r2SCAN meta-GGA gives Gd2Mo4O15 in P-1 an effective hole mass along a direction 10° from the a axis of 8.2 mₑ and a hole effective mass at 31° from the c axis of 29 mₑ.
r2SCAN+rVV10 gives C4H7NO5 in P212121 a hole effective mass along the b axis of 7.2 mₑ, a mh* (∥ a) of 13 mₑ and a hole effective mass along the c axis of 29 mₑ.
r2SCAN+rVV10 predicts that RbZnPS4 in P21/m has a hole effective mass along the b axis of 0.72 mₑ, a hole mass 21° off the bc-plane normal of 2.2 mₑ and a hole effective mass mh* at 6° to the [10−1] axis of 4.8 mₑ.
r2SCAN+U predicts that Ba3Fe(BO3)3 in R-3 has a hole effective mass mh* in the (001) plane of 12 mₑ and a hole effective mass along the c axis of 7.1 mₑ.
r2SCAN meta-GGA predicts that NaYb2OsO6 in Pmn21 has a mh* (∥ a) of 3.5 mₑ, a hole effective mass along the c axis of 4.5 mₑ and a hole effective mass along the b axis of 4.8 mₑ.
r2SCAN+rVV10 gives Tl4TmY3S8 in R-3m a hole effective mass mh* in the (001) plane of 0.61 mₑ and a hole effective mass along the c axis of 0.20 mₑ.
r2SCAN+U predicts that MgNiTi2O6 in R3 has a hole effective mass mh* in the (001) plane of 8.1 mₑ and a hole effective mass along the c axis of 11 mₑ.
r2SCAN meta-GGA gives barysilite-type Pb3Si2O7 a hole effective mass mh* in the (001) plane of 1.5 mₑ and a hole effective mass along the c axis of 4.8 mₑ.
r2SCAN meta-GGA predicts that LiMoO2(AsO4) in P21 has a mh* (∥ a) of 1.1 mₑ and a hole effective mass along the b axis of 4.2 mₑ.
r2SCAN+rVV10 predicts that RbPaOSe2 in P21/m has a hole effective mass mh* at 12° from the (001) normal of 3.5 mₑ, a hole effective mass along the b axis of 4.3 mₑ and an effective hole mass along a direction 12° from the a axis of 8.7 mₑ.
r2SCAN+rVV10 predicts that K2ICl in R-3m has a hole effective mass mh* in the (001) plane of 1.8 mₑ.
r2SCAN meta-GGA predicts that Ba(SCN)Cl in P21/m has a mh* (∥ a) of 1.4 mₑ and a hole effective mass along the b axis of 3.8 mₑ.
r2SCAN meta-GGA predicts that Pm(SeO3)Cl in Pnma has a mh* (∥ a) of 3.7 mₑ, a hole effective mass along the c axis of 9.7 mₑ and a hole effective mass along the b axis of 10 mₑ.
r2SCAN meta-GGA gives Ba6SrZr(BO3)6 in R-3 a hole effective mass mh* in the (001) plane of 8.7 mₑ and a hole effective mass along the c axis of 6.0 mₑ.
r2SCAN+rVV10 predicts that C14H9BrN2O2 in P21 has a hole effective mass along the b axis of 2.3 mₑ and a hole effective mass at 18° from the c axis of 23 mₑ.
r2SCAN+rVV10 predicts that Tl3US4 in Cmmm has a hole effective mass along the c axis of 0.48 mₑ, a mh* (∥ a) of 0.65 mₑ and a hole effective mass along the b axis of 36 mₑ.
r2SCAN+U gives KNiAsO4·H2O in Pmn21 a mh* (∥ a) of 2.7 mₑ and a hole effective mass along the c axis of 31 mₑ.
r2SCAN+U predicts that Ra2LaMoO6 in C2/m has a hole effective mass mh* at 5° from the (001) normal of 3.6 mₑ, a hole effective mass along the b axis of 5.9 mₑ and an effective hole mass along a direction 5° from the a axis of 10 mₑ.
r2SCAN+U predicts that CaCr2HfO6 in R3 has a hole effective mass mh* in the (001) plane of 12 mₑ and a hole effective mass along the c axis of 42 mₑ.
r2SCAN meta-GGA predicts that SrAlO(BO3) in Pccn has a hole effective mass along the b axis of 4.6 mₑ, a mh* (∥ a) of 8.5 mₑ and a hole effective mass along the c axis of 32 mₑ.
r2SCAN meta-GGA gives K2Ca4USi4O16 in P-1 an effective mass of holes in the [1−10] direction of 0.93 mₑ, a hole effective mass mh* at 14° to the [110] axis of 7.7 mₑ and a hole effective mass mh* at 14° from the (001) normal of 11 mₑ.
r2SCAN meta-GGA predicts that LuSc3(BO3)4 in P-1 has a hole effective mass mh* at 8° to the [011] axis of 1.7 mₑ, a hole mass 8° off the bc-plane normal of 2.3 mₑ and a hole effective mass mh* at 13° to the [01−1] axis of 3.5 mₑ.
r2SCAN+rVV10 predicts that C16H12N2O2 in P21/c has a hole effective mass along the b axis of 1.7 mₑ, a hole effective mass at 11° from the c axis of 7.6 mₑ and a hole mass 11° off the bc-plane normal of 13 mₑ.
r2SCAN meta-GGA gives AgB4O6F in C2 a hole effective mass along the b axis of 7.0 mₑ and a mh* (∥ a) of 22 mₑ.
r2SCAN+rVV10 predicts that C10H12CdN10O12 in P-1 has a hole effective mass mh* at 5° to the [111] axis of 2.0 mₑ, an effective hole mass along a direction 20° from the a axis of 9.4 mₑ and a hole effective mass mh* at 12° to the [11−1] axis of 25 mₑ.
r2SCAN+rVV10 predicts that RbCaNbS4 in P21/m has a hole effective mass along the b axis of 0.60 mₑ, an effective hole mass along a direction 3° from the a axis of 5.1 mₑ and a hole effective mass mh* at 3° from the (001) normal of 12 mₑ.
r2SCAN meta-GGA predicts that K3NaMg2Sn2 in Pm has a hole effective mass mh* at 7° to the [10−1] axis of 0.45 mₑ, a hole effective mass along the b axis of 0.90 mₑ and a hole effective mass mh* at 7° to the [101] axis of 3.6 mₑ.
r2SCAN meta-GGA gives YAuSe2 in Ima2 a hole effective mass along the c axis of 0.17 mₑ, a mh* (∥ a) of 1.2 mₑ and a hole effective mass along the b axis of 2.7 mₑ.
r2SCAN meta-GGA gives AmReH9 in P63/mmc a hole effective mass mh* in the (001) plane of 1.8 mₑ and a hole effective mass along the c axis of 1.9 mₑ.
r2SCAN+rVV10 gives FrYMnSe3 in Cmcm a hole effective mass along the b axis of 2.9 mₑ, a mh* (∥ a) of 4.3 mₑ and a hole effective mass along the c axis of 5.0 mₑ.
r2SCAN+rVV10 predicts that Ba4Au2AsP in P2/m has a hole effective mass along the b axis of 3.4 mₑ, a hole effective mass mh* at 18° from the (001) normal of 4.6 mₑ and an effective hole mass along a direction 18° from the a axis of 7.2 mₑ.
r2SCAN+rVV10 predicts that CaZn2Cl6 in C2/m has a hole effective mass along the b axis of 0.97 mₑ, a hole effective mass mh* at 2° to the [101] axis of 15 mₑ and a hole effective mass mh* at 10° to the [10−1] axis of 46 mₑ.